{"formula": "Mg3Sb2P4", "sg": "P-43m", "xc": "PET-OMAD-S (machine-learned potential)", "isotropic aggregate VP [km/s]": 4.414, "polycrystalline shear wave velocity [km/s]": 1.504, "Debye temperature ΘD from the average sound velocity [K]": 174.1}